DFT results

At the DFT (PBEsol) level, ScIn2Te4 (Imma, orthorhombic) shows an atomic volume of 32.7 A^3/atom.
According to DFT (r2SCAN), LaRhP (P63/mmc) has an atomic volume of 20.6 A^3/atom.